DFT results

| compound | space group | functional | result |
|---|---|---|---|
| C4H20MnN4O18V6 | P-1, no. 2 | DFT-HSE06 | calculated E_g (direct) 2.93 eV |
| Ce4 N2 Se3 | Pnma, no. 62 | r²SCAN shifted to the HSE06 gap | long-wavelength refractive index 2.62; optical dielectric constant 6.89; n at 589 nm 2.81; birefringence Δn at long wavelengths 0.028; birefringence value (Δn) at λ = 589 nm 0.092; absorption threshold for vertical transitions at α = 1 μm⁻¹ 1.81 eV |
| Fe1 O7 P2 Zn1 | P21/c, no. 14 | r²SCAN+U | effective mass of electrons at an angle of 6° to the normal of the (100) plane 5.1 m₀; electron effective mass along [010] 7.0 m₀; m_e* (6° from [001]) 7.3 m₀ |
| (NH4)2Si(NH3)S3·2NH3 | P-1, no. 2 | r²SCAN+rVV10 shifted to the HSE06 gap | 589 nm refractive index along an indicatrix axis inclined at 51° to b 1.74; 589 nm refractive index along an indicatrix axis inclined at 42° to b 1.84; refractive index at 589 nm for light polarized at 38° to a 1.85 |
| Ag1 Mn2 S4 | Fd-3m, no. 227 | DFT-r2SCAN | real part of the relative permittivity at 633 nm 3.4; imaginary part of the relative permittivity at 633 nm 6.9 |
| Ba2 Ga1 Ir2 Zn3 | Cm, no. 8 | DFT-r2SCAN | unscreened Drude ħω_p 3.60 eV; minimum Drude plasma frequency over polarization directions 2.49 eV; lowest plasmon energy ħω_pl 11.16 eV; plasmonic quality factor −ε_1/ε_2 at 633 nm 0.39; solar absorptance of an opaque sample 43 %; luminous transmittance T_lum for a 10 nm thin film 33 % |
| Ca1 Sn1 Sr1 | P63/mmc, no. 194 | DFT-r2SCAN | calculated bandgap 0.00 eV |
| Ga1 H1 O4 Sr3 | I4/mcm, no. 140 | DFT-r2SCAN | formation energy per atom -2.44 eV/atom |
| Ac1 Cs1 Ge1 O4 | P21/m, no. 11 | DFT-r2SCAN | conduction-band effective mass at 8° from the normal to the (001) plane 0.43 m₀; effective mass of electrons in the plane perpendicular to that direction 0.41 m₀ |
| Ir1 Ru1 Sn2 Sr1 | P4/nmm, no. 129 | DFT-r2SCAN | spectral extent of optical hyperbolicity 0.00 eV; interband ε_2 averaged over 800–2500 nm 31 |
| La3Al9Ge2 | Immm | DFT-r2SCAN | interband part of Im ε(ω) at a photon energy of 3 eV 17; interband part of Im ε(ω) at a photon energy of 5 eV 6.4 |
| Hf1 In5 Zr6 | P2/m, no. 10 | DFT-r2SCAN | reflectance at 450 nm 48 %; reflectance at 550 nm 50 %; reflectance at 633 nm 53 %; reflectance at 650 nm 53 % |
| Rb2NpSi3O9 | P63/m | r²SCAN+U | volume per atom 15.9 Å³ per atom |
| Cr1 O6 Rh1 Ti1 | P42nm, no. 102 | r²SCAN+U | principal EFG component V_zz at the Ti site 2.08 ×10²¹ V/m²; EFG asymmetry (Ti) 0.35; magnitude of the Ti quadrupole coupling constant 12.4 MHz; highest NQR transition frequency for Ti 2.63 MHz |
| Y3Ag3TiSe8 | R-3m | r²SCAN+rVV10 | formation energy per atom -1.33 eV/atom |
| ordered Sr0.25Ca0.75Te | Cmmm, no. 65 | DFT-HSE06 | calculated bandgap 2.31 eV |
| Ge1 La4 Zn3 | P4/mmm, no. 123 | DFT-r2SCAN | unscreened Drude ħω_p 2.67 eV; minimum Drude plasma frequency over polarization directions 2.41 eV; lowest plasmon energy ħω_pl 12.00 eV; plasmonic quality factor −ε_1/ε_2 at 633 nm 0.14; solar absorptance of an opaque sample 40 %; luminous transmittance T_lum for a 10 nm thin film 22 % |
| C8H4Cl2CuN2S4 | C2/m, no. 12 | DFT-HSE06 | highest Cu on-site moment magnitude within atom-centered spheres 0.68 Bohr magnetons |
| C2 Ca1 Cu1 O6 | P-1, no. 2 | DFT-HSE06 | highest Cu on-site moment magnitude within atom-centered spheres 0.78 Bohr magnetons |
| SrCaPd4In2 | P-6m2 | DFT-r2SCAN | Pd 4d PDOS per atom integrated over occupied states 9.5; E_F-referenced center of mass of the occupied Pd 4d partial DOS -2.88 eV; In 5s PDOS per atom integrated over occupied states 1.4; E_F-referenced center of mass of the occupied In 5s partial DOS -5.82 eV; In 5p PDOS per atom integrated over occupied states 2.2; E_F-referenced center of mass of the occupied In 5p partial DOS -2.70 eV |
| Al1 Mg2 Rh4 Sn1 | P4/mmm, no. 123 | DFT-r2SCAN | single-crystal elastic constant C11 300 GPa; single-crystal elastic constant C12 95.0 GPa; single-crystal elastic constant C13 112 GPa; single-crystal elastic constant C33 290 GPa; single-crystal elastic constant C44 102 GPa; single-crystal elastic constant C66 89.5 GPa |
| Ga1 Mg1 Pt1 Sc1 | F-43m, no. 216 | DFT-r2SCAN | single-crystal elastic constant C11 127 GPa; single-crystal elastic constant C12 95.6 GPa; single-crystal elastic constant C44 68.0 GPa |
| Be1 N6 O14 | Fdd2, no. 43 | r²SCAN+rVV10 | mean atoms-in-molecules (AIM) charge on Be 1.76 e; mean atoms-in-molecules (AIM) charge on N 0.92 e; mean atoms-in-molecules (AIM) charge on O -0.52 e |
| CaZn12 | I4/mmm | DFT-r2SCAN | Zn 3d PDOS per atom integrated over occupied states 10; E_F-referenced center of mass of the occupied Zn 3d partial DOS -7.75 eV |